orthorhombic MnSeO4F in Pnma was studied in r2SCAN, where its net moment equals 0.00 μB/atom. PbVO2Se in P4/mmm was studied in PBE, where its net moment equals 0.21 μB/atom. Within PBEsol, trigonal CrNiSe2 in P-3m1 (at 7.5 GPa) is found to have a net moment of 0.57 μB/atom. Within PBE, LuVO3 in Imma is found to have a net moment of 0.40 μB/atom.